| compound | symmetry | system | method | remark | result |
|---|---|---|---|---|---|
| K₃CuS₂ | I4₁/amd | - | PET-MAD-S 1.6 (machine-learned potential) | without LO-TO splitting | highest Γ-point phonon frequency 389 1/cm |
| PbHg₂SeTe₂ | Cm | - | WC | - | conduction-band effective mass 0.18 m_0 |
| Ag₃CuIn₄Te₈ | P4̄ | - | MGGAC | - | computed E_gap 1.2 eV |
| WSeS | C2/m | C2/m configuration, 55% heteroatomic pairs | r²SCAN+D3(BJ) | - | relative energy taking the C2/m atomic ordering with 65% unlike-species pairs as zero 1.487 meV per atom |